gas-phase ligand exchange Mo((CH3)3CN)2(N(CH3)2)2 + SiH2Cl2 → MoH((CH3)3CN)2(N(CH3)2) + SiHCl2N(CH3)2
functional: ωB97X-D3(BJ)
change in entropy from reactants to products at 298 K and 1 bar: 11.0 J/(mol K)
change in zero-point energy on reaction: 2.6 kJ mol⁻¹

gas-phase reaction of CpMo(CO)2(allyl) with SiH2Cl2 to give CpMo(CO)2H and SiHCl2CH2CHCH2
functional: ωB97X-D3(BJ)
change in entropy from reactants to products at 298 K and 1 bar: 42.1 J/(mol K)
change in zero-point energy on reaction: -6.7 kJ mol⁻¹

gas-phase reaction IrH3F3 + H2 → IrH4F2 + HF
functional: ωB97X-D3(BJ)
remark: a species has a lower, rearranged form; a species is a high-lying quartet, not what would really form
change in entropy from reactants to products at 298 K and 1 bar: 30.8 J/(mol K)
change in zero-point energy on reaction: 6.2 kJ mol⁻¹

oxidative addition reaction Rh(CH2CHCH2)(CO) + N2H4 → Rh(CH2CHCH2)(NH2)2(CO) in the gas phase
functional: ωB97X-D3(BJ)
remark: a species has a lower, rearranged form
change in entropy from reactants to products at 298 K and 1 bar: -177.7 J/(mol K)
change in zero-point energy on reaction: 1.6 kJ mol⁻¹

oxidative addition reaction RuH2(PF3)3 + NH3 → RuH3(NH2)(PF3)3 in the gas phase
functional: ωB97X-D3(BJ)
remark: a species has a lower, rearranged form; a species is a high-lying triplet, not what would really form
change in entropy from reactants to products at 298 K and 1 bar: -112.2 J/(mol K)
change in zero-point energy on reaction: -18.2 kJ mol⁻¹

gas-phase abstraction Ru(PhEt)(chd) + F → Ru(cyclo[C(CH2CH2)CHCHCHCHCH])(chd) + HF, PhEt: ethylbenzene, chd: 1,3-cyclohexadiene
functional: ωB97X-D3(BJ)
change in entropy from reactants to products at 298 K and 1 bar: 20.1 J/(mol K)
change in zero-point energy on reaction: -14.7 kJ mol⁻¹

oxidative addition reaction Ru(CH2CHCH2)2 + HI → RuH(CH2CHCH2)2I in the gas phase
functional: ωB97X-D3(BJ)
remark: a species has a lower, rearranged form
change in entropy from reactants to products at 298 K and 1 bar: -149.8 J/(mol K)
change in zero-point energy on reaction: 19.6 kJ mol⁻¹

the gas-phase abstraction Mo(PhMe)2 + H → Mo(cyclo[C(CH2)CHCHCHCHCH])(PhMe) + H2
functional: ωB97X-D3(BJ)
change in entropy from reactants to products at 298 K and 1 bar: 34.9 J/(mol K)
change in zero-point energy on reaction: -6.5 kJ mol⁻¹

the gas-phase protolysis Pt(CH3)2CpI + HI → Pt(CH3)CpI2 + CH4
functional: ωB97X-D3(BJ)
change in entropy from reactants to products at 298 K and 1 bar: -12.5 J/(mol K)
change in zero-point energy on reaction: 8.0 kJ mol⁻¹

gas-phase oxidative addition Ir(EtCp)(CO) + CH4 → IrH(EtCp)(CH3)(CO)
functional: ωB97X-D3(BJ)
change in entropy from reactants to products at 298 K and 1 bar: -167.0 J/(mol K)
change in zero-point energy on reaction: 7.6 kJ mol⁻¹

gas-phase reaction MoO2Br2 + Si(OCH3)(OSiH3)3 → MoO2(CH3O)Br + SiBr(OSiH3)3, second reactant: a molecular model of a methoxy group; surface modeled: silica
functional: ωB97X-D3(BJ)
change in entropy from reactants to products at 298 K and 1 bar: 6.1 J/(mol K)

the gas-phase ligand exchange HfF4 + SiCl(CH3)3 → HfClF3 + SiF(CH3)3
functional: ωB97X-D3(BJ)
change in entropy from reactants to products at 298 K and 1 bar: 12.7 J/(mol K)
change in zero-point energy on reaction: 0.2 kJ mol⁻¹

gas-phase abstraction Si(CH3)3(N(CH3)2) + Cl → Si(CH2)(CH3)2(N(CH3)2) + HCl
functional: ωB97X-D3(BJ)
change in entropy from reactants to products at 298 K and 1 bar: 29.2 J/(mol K)
change in zero-point energy on reaction: -17.8 kJ mol⁻¹

gas-phase ligand-exchange reaction SiBr4 + TiCl4 → SiBr3Cl + TiBrCl3
functional: ωB97X-D3(BJ)
change in entropy from reactants to products at 298 K and 1 bar: 23.0 J/(mol K)
change in zero-point energy on reaction: 0.3 kJ mol⁻¹

gas-phase reaction SiH2ClOH + H2O → SiH2(OH)2 + HCl
functional: ωB97X-D3(BJ)
change in entropy from reactants to products at 298 K and 1 bar: -14.2 J/(mol K)
change in zero-point energy on reaction: -5.0 kJ mol⁻¹

the gas-phase ligand exchange Ti(CH3)3I + Al(CH3)3 → Ti(CH3)4 + Al(CH3)2I
functional: ωB97X-D3(BJ)
change in entropy from reactants to products at 298 K and 1 bar: 1.8 J/(mol K)
change in zero-point energy on reaction: -2.5 kJ mol⁻¹

gas-phase abstraction Hf(N(CH3)2)3Cp + H → Hf(CH3NCH2)(N(CH3)2)2Cp + H2
functional: ωB97X-D3(BJ)
change in entropy from reactants to products at 298 K and 1 bar: 9.9 J/(mol K)
change in zero-point energy on reaction: -6.7 kJ mol⁻¹

the gas-phase protolysis SiHCl2OCH3 + CH3OH → SiCl2(OCH3)2 + H2
functional: ωB97X-D3(BJ)
change in entropy from reactants to products at 298 K and 1 bar: -53.1 J/(mol K)
change in zero-point energy on reaction: -18.2 kJ mol⁻¹

the gas-phase ligand exchange RuH3(O)F + SiH4 → RuH4(O) + SiH3F
functional: ωB97X-D3(BJ)
remark: a species has a lower, rearranged form
change in entropy from reactants to products at 298 K and 1 bar: 0.0 J/(mol K)
change in zero-point energy on reaction: 1.9 kJ mol⁻¹

gas-phase protolysis TiCpCl3 + HBr → TiCpBrCl2 + HCl
functional: ωB97X-D3(BJ)
change in entropy from reactants to products at 298 K and 1 bar: -5.7 J/(mol K)
change in zero-point energy on reaction: 0.8 kJ mol⁻¹

gas-phase EtCp protonolysis (EtCp)Rh(CO)2 + CH3CH2OH → Rh(CH3CH2O)(CO)2 + EtCpH, EtCpH: 1-ethylcyclopentadiene
functional: ωB97X-D3(BJ)
change in entropy from reactants to products at 298 K and 1 bar: 12.5 J/(mol K)
change in zero-point energy on reaction: -6.7 kJ mol⁻¹

abstraction Ga(CH3)3(g) + NH2(g) → Ga(CH2)(CH3)2(g) + NH3(g)
functional: ωB97X-D3(BJ)
change in entropy from reactants to products at 298 K and 1 bar: 4.9 J/(mol K)
change in zero-point energy on reaction: 6.9 kJ mol⁻¹

formation of Sn(SiHCl2)Cl from SnCl2 and SiHCl via gas-phase insertion
functional: ωB97X-D3(BJ)
change in entropy from reactants to products at 298 K and 1 bar: -159.6 J/(mol K)
change in zero-point energy on reaction: 10.2 kJ mol⁻¹

formation of Sn(GeH2Cl)Cl from SnCl2 and GeH2 via gas-phase insertion
functional: ωB97X-D3(BJ)
remark: the bond is only partly broken in the product
change in entropy from reactants to products at 298 K and 1 bar: -149.4 J/(mol K)
change in zero-point energy on reaction: 13.4 kJ mol⁻¹

oxidative addition reaction Pt(CH2CHCH2)2 + GeH4 → PtH(CH2CHCH2)2(GeH3) in the gas phase
functional: ωB97X-D3(BJ)
change in entropy from reactants to products at 298 K and 1 bar: -129.3 J/(mol K)
change in zero-point energy on reaction: 9.2 kJ mol⁻¹

gas-phase ligand exchange SiH2I2 + Si(CH3)3[N(CH3)2] ⟶ SiH2IN(CH3)2 + SiI(CH3)3
functional: ωB97X-D3(BJ)
change in entropy from reactants to products at 298 K and 1 bar: -5.0 J/(mol K)
change in zero-point energy on reaction: 2.6 kJ mol⁻¹

gas-phase reaction Al(C2H5)(CH3O)2 + CH3OH → Al(CH3O)3 + C2H6
functional: ωB97X-D3(BJ)
change in entropy from reactants to products at 298 K and 1 bar: -21.5 J/(mol K)
change in zero-point energy on reaction: 2.4 kJ mol⁻¹

gas-phase protolysis TiCpCl2F + HF → TiCpClF2 + HCl
functional: ωB97X-D3(BJ)
change in entropy from reactants to products at 298 K and 1 bar: 0.2 J/(mol K)
change in zero-point energy on reaction: -4.5 kJ mol⁻¹